- baddeleyite (zirconia), Hᵢ–Si_Zr complex, charge +1, atom: Zr with 7 O at 2.03 to 2.52 Å, 3.1 Å from the defect: HSE06 ΔSCF on r2SCAN geometries (remark: such values missed their lab check, which had only other elements) Zr 3d core-level binding energy shift from the defect-free crystal 0.59 eV
- HZO (HfZrO₄) in No. 7, Oᵢ–Hᵢ complex, polar orthorhombic phase, Hf and Zr in alternate (001) planes, charge -1, on the O site with 2 Hf at 2.04 to 2.14 Å and 1 Zr at 2.17 Å, atom: Zr with 8 O at 2.06 to 2.31 Å, 2.2 Å from the defect: HSE06 ΔSCF on r2SCAN geometries (remark: such values missed their lab check, which had only other elements) Zr 3d core-level binding energy shift from the defect-free crystal -0.34 eV
- layer of (100)-oriented o-Hf₀.₅Zr₀.₅O₂ with an amorphous SiO₂ underlayer, Zr atom (bonded to 6 O at 2.01 to 2.36 Å; 2.2 Å from the defect's centre; 3.7 Å into the orthorhombic Hf0.5Zr0.5O2 from the interface) at an O vacancy (charge 0; 1.8 Å into the orthorhombic Hf0.5Zr0.5O2 from the interface) in a stack: PBEsol ΔSCF on HSE06 geometries (remark: atoms' shifts narrowly missed their lab check; one small model of the interface; the alloy is an ordered stand-in) core-level Zr 3d binding-energy shift (relative to the mean line inside the orthorhombic Hf0.5Zr0.5O2 without the defect) -0.98 eV, initial-state part of the Zr 3d shift (relative to the mean line inside the orthorhombic Hf0.5Zr0.5O2 without the defect) -0.60 eV, Zr 3d final-state shift relative to the mean line of the defect-free orthorhombic Hf₀.₅Zr₀.₅O₂ interior -0.38 eV